{"compound": "amorphous InGaZnO4 (cooled at 270 K/ps)", "system": "O atom (bonded to 2 In and 2 Zn; 3.56 Å from the defect) at interstitial H (charge +1; as a hydroxyl; nearest metals Zn at 2.4 Å, Zn at 2.5 Å, Zn at 2.6 Å, Ga at 2.6 Å and In at 2.6 Å)", "method": "HSE06 on r2SCAN geometries", "remark": "such values missed their lab check; a learned potential made the glass", "¹⁷O QCC (C_Q) [MHz]": 2.07}